{"formula": "Mn4FeCo3", "sg": "Immm", "xc": "r²SCAN", "crystal density [g cm⁻³]": 7.76, "energy above the convex hull of competing phases [meV per atom]": 58, "cohesive energy (E_coh) [eV/atom]": 4.14, "N(E_F) [per eV per atom]": 0.25}
{"formula": "LiMo₃O(PO₄)₃", "sg": "P2₁/m, #11", "xc": "r²SCAN+U", "crystal density [g cm⁻³]": 3.77, "energy above the convex hull of competing phases [meV per atom]": 55}
{"formula": "CsTa(PO₄)₂", "sg": "P-3m1, #164", "xc": "r²SCAN", "crystal density [g cm⁻³]": 4.03, "energy above the convex hull of competing phases [meV per atom]": 5, "cohesive energy (E_coh) [eV/atom]": 5.86}
{"formula": "PdF2-type MgF₂", "xc": "r²SCAN", "crystal density [g cm⁻³]": 3.44, "energy above the convex hull of competing phases [meV per atom]": 57, "cohesive energy (E_coh) [eV/atom]": 4.93, "experiment": "MgF2 (P42/mnm): cohesive energy = 4.91 eV per atom (heats of formation); MgF2 (sellaite, P42/mnm): density = 3.177 g/cm³ (X-ray)"}
{"formula": "CuC₆N₂H₁₆Br₄", "sg": "P-1, #2", "xc": "r²SCAN+rVV10", "crystal density [g cm⁻³]": 2.51, "energy above the convex hull of competing phases [meV per atom]": 77, "cohesive energy (E_coh) [eV/atom]": 3.86}
{"formula": "KV₃O₇", "sg": "Pmmn, #59", "xc": "r²SCAN+U", "crystal density [g cm⁻³]": 3.15, "energy above the convex hull of competing phases [meV per atom]": 30}
{"formula": "RuIr", "sg": "P-6m2", "xc": "r²SCAN", "crystal density [g cm⁻³]": 17.58, "energy above the convex hull of competing phases [meV per atom]": 21, "cohesive energy (E_coh) [eV/atom]": 6.74, "N(E_F) [per eV per atom]": 0.88}
{"formula": "MgCr₃VS₈", "sg": "R3m, #160", "xc": "r²SCAN", "crystal density [g cm⁻³]": 3.31, "energy above the convex hull of competing phases [meV per atom]": 42, "cohesive energy (E_coh) [eV/atom]": 4.19}
{"formula": "V₂PtN", "sg": "P6₃/mmc, #194", "xc": "r²SCAN", "crystal density [g cm⁻³]": 11.14, "energy above the convex hull of competing phases [meV per atom]": 71, "cohesive energy (E_coh) [eV/atom]": 5.90, "N(E_F) [per eV per atom]": 0.64}
{"formula": "Mn(BF₄)₂", "sg": "Pnma, #62", "xc": "r²SCAN+U", "crystal density [g cm⁻³]": 3.01, "energy above the convex hull of competing phases [meV per atom]": -44}
{"formula": "Na₃FeO₃", "sg": "P2₁/c, #14", "xc": "r²SCAN+U", "crystal density [g cm⁻³]": 3.04, "energy above the convex hull of competing phases [meV per atom]": -9}
{"formula": "Ca₂MnF₆", "sg": "P4₂/mnm, #136", "xc": "r²SCAN+U", "crystal density [g cm⁻³]": 3.08, "energy above the convex hull of competing phases [meV per atom]": 60}